Task: estimate the DD-r2SCANH result for SiF<sub>4</sub> in C2/c, #15 (+2% biaxial strain in the (001) plane, other dimensions held).
Answer: theoretical band gap 15.54 eV

Task: estimate the PET-OMAD-S (machine-learned potential) result for IrRh<sub>6</sub>Zn in P4/mmm, #123.
Answer: elastic constant C44 168.4 GPa, Poisson's ratio (Hill average) 0.256, longitudinal speed of sound in a polycrystal 5.808 km/s, transverse speed of sound in a polycrystal 3.327 km/s and elastic Debye temperature 461.8 K

Task: estimate the WC result for Pd<sub>12</sub>AuSn<sub>3</sub> in P4/mmm, #123 (remark: doubtful: it includes the strain energy of another functional's geometry).
Answer: formation energy -0.40 eV per atom

Task: estimate the PBEsol+SOC result for Ti<sub>4</sub>FeAl<sub>2</sub>O in P-3m1, #164.
Answer: density of states within about 0.2 eV of the Fermi level 0.672 states/eV per atom, largest spin moment on one atom 0.212 μB and largest orbital moment on one atom, in size 0.002 μB

Task: estimate the GGA-PBEsol result for Zr<sub>4</sub>FeGa in P4/mcc, #124.
Answer: density of states within about 0.4 eV of the Fermi level 1.276 states/eV per atom

Q: What does GGA-PBEsol give for HfZrFe<sub>4</sub> in P-3m1, #164?
A: The density of states within about 0.4 eV of the Fermi level is 1.005 states/eV per atom, the spin polarisation near the Fermi level is -9.10 %, the shear modulus (Hill average) is 78.93 GPa, the Young's modulus (Hill average) is 204.9 GPa, the elastic constant C11 is 269.1 GPa and the elastic constant C12 is 110.8 GPa.

Q: What does PET-OMat-S (machine-learned potential) give for Zr<sub>2</sub>Ti<sub>2</sub>Si<sub>3</sub> in C2/m, #12 (remark: without LO-TO splitting)?
A: The highest zone-center phonon is 373 cm⁻¹.

Task: estimate the LDA result for Pb<sub>2</sub>Bi<sub>2</sub>S<sub>5</sub> in P-3m1, #164 (P-3m1 order with 29% unlike pairs).
Answer: theoretical band gap 0.58 eV

Task: estimate the GGA-PBEsol result for NaBiTi<sub>2</sub>O<sub>6</sub> in R3, #146 (-2.4% biaxial strain in the (0001) plane).
Answer: hole mass (harmonic mean over directions) 2.118 m_e, energy relative to the unstrained cell 14.69 meV/atom and mean in-plane stress, positive in tension -8.440 GPa

Task: estimate the r2SCAN+D3(BJ) result for C8H6BrN3O2 in P-1 (-1.2% biaxial strain in the (001) plane) (remark: doubtful).
Answer: electron effective mass 3.98 electron masses

Q: What does EAM (force field) give for FeNi4Cu2 in C2/m?
A: The volume is 11.3 Å³ per atom.

Q: What does r²SCAN give for InPd4BiSb2 in Cm (Cm order)?
A: The density is 9.873 g/cm³, the mean distance to the nearest neighbour is 2.724 Å, the lattice constant a is 8.200 Å, the lattice constant b is 11.45 Å, the lattice constant c is 8.194 Å and the β of the conventional cell is 119.7 °.

Q: What does vdW-DF-C09 give for La<sub>3</sub>Ni<sub>2</sub>N<sub>6</sub> in I4/mmm, #139?
A: The theoretical band gap is 0.00 eV.

Q: What does GGA-PBEsol give for Pb2V3O8 in C2/m?
A: The volume is 12.9 Å³ per atom.

Q: What does SevenNet-l3i5 (machine-learned potential) give for YLu<sub>2</sub>Hg<sub>3</sub> in P4/mmm, #123?
A: The shear modulus (Hill average) is 14.16 GPa, the Young's modulus (Hill average) is 39.78 GPa, the elastic constant C11 is 80.94 GPa, the elastic constant C12 is 63.24 GPa, the elastic constant C13 is 63.70 GPa and the elastic constant C33 is 81.59 GPa.

Q: What does LDA (VWN) give for LiBC in P6<sub>3</sub>/mmc, #194?
A: The theoretical band gap is 0.79 eV.

Task: estimate the GGA-PBEsol result for CoNb<sub>2</sub>O<sub>6</sub> in P4<sub>2</sub>/mnm, #136.
Answer: largest spin moment on one atom 2.500 μB

Q: What does MACE-MPA-0 (machine-learned potential) give for Sc<sub>4</sub>SbS<sub>3</sub> in I4/mmm, #139?
A: The formation energy is -1.54 eV per atom.

Q: What does PET-OMAD-S (machine-learned potential) give for GaAlPSb in P-4m2, #115?
A: The volume is 24.2 Å³ per atom.

Q: What does GGA-PBEsol give for HfZr3P4 in P-3m1 (P-3m1 order with 5% unlike pairs)?
A: The density of states within about 0.4 eV of the Fermi level is 0.290 states/eV per atom and the energy relative to the P3m1 order is 0.891 meV/atom.

Q: What does HISS give for Co<sub>3</sub>CuIn<sub>2</sub> in P3m1, #156?
A: The density of states within about 0.2 eV of the Fermi level is 0.182 states/eV per atom, the spin polarisation near the Fermi level is 22.62 % and the largest spin moment on one atom is 2.364 μB.

Q: What does GGA-PBEsol give for AgCuCl<sub>6</sub> in P312, #149?
A: The formation energy is -0.24 eV per atom.

Q: What does LAK give for BaBi<sub>2</sub>O<sub>4</sub> in Fd-3m, #227 (remark: doubtful)?
A: The hole mass (harmonic mean over directions) is 2.675 m_e.

Q: What does N12 give for Fe<sub>2</sub>Mg<sub>2</sub>OTe<sub>3</sub> in P-4m2, #115 (spins parallel)?
A: The magnetic moment is 0.64 μB per atom.